r2SCAN+rVV10 run on bare Pt(111), surface Pt atom (bonded to 11 Pt, and to Al of the adsorbate; 2.2 Å below the adsorbate-free surface's top heavy atom; one of 3 alike) beside the adsorbed product of the step AlMe2* → AlMe* + Me* (earlier: AlMe3 monomer dissociates at its bond to Me), coverage 0.94 per nm² (remark: one Me had left the Al atom beforehand, which the equation doesn't show; the program warned about the relaxation's electronic state; the product may have lower forms) finished: Pt-Pt bond length (min) = 2.72 angstrom, longest Pt–Pt bond = 2.81 angstrom, Pt(surface)-Al(adsorbate) bond distance = 2.66 angstrom